First-principles data

According to PBE+D3(BJ), In (R-3m) (remark: doubtful: the k-mesh, or the interpolation on it, may be too coarse) has a highest zone-centre vibration of the computed cell of 139.1 cm⁻¹.
At the PET-MAD-S 1.6 (machine-learned potential) level, monoclinic NbTaTiN₃ (C2/m, no. 12) shows a highest zone-centre vibration of the computed cell of 594.7 cm⁻¹ and an energy relative to the Imm2 order of -1.148 meV/atom.
According to PBE, MnTe (R-3m) has a highest zone-centre vibration of the computed cell of 154.4 cm⁻¹ and a largest spin moment on one atom of 4.096 μB. In experiments on MnTe (NiAs type, P63/mmc), the ordered moment is 5 μB (for Mn).
At the PBEsol level, orthorhombic HfO₂ (Pbcn, no. 60) (remark: doubtful) shows a highest zone-centre vibration of the computed cell of 784.8 cm⁻¹.
At the SevenNet-l3i5 (machine-learned potential) level, a nanosheet of CdO (biaxially strained in plane by -2.4%) shows a highest zone-centre vibration of the computed cell of 489.8 cm⁻¹, an energy relative to the unstrained cell of 10.34 meV/atom and a mean in-plane stress, positive in tension of -1.443 N/m.
According to PET-OMat-S (machine-learned potential), AgFeO2 (Cmcm) (+3% uniaxial strain along [100], other dimensions held) has a highest zone-centre vibration of the computed cell of 616.6 cm⁻¹, an energy relative to the unstrained cell of 6.716 meV/atom and a uniaxial stress, positive in tension of 5.351 GPa.
According to MACE-MPA-0 (machine-learned potential), orthorhombic ZrAl₂MgO₆ (Pmma, no. 51) (Pmma-type order, 67% pairs of dissimilar atoms) has a highest zone-centre vibration of the computed cell of 745.2 cm⁻¹ and an energy relative to the Imm2 order of 14.18 meV/atom.
According to LDA, galena (PbS) (Fm-3m) has a highest zone-centre vibration of the computed cell of 214.9 cm⁻¹ and a hole mass (harmonic mean over directions) of 0.139 m_e. When it is measured, the hole mass is 0.1 m_e (approximate).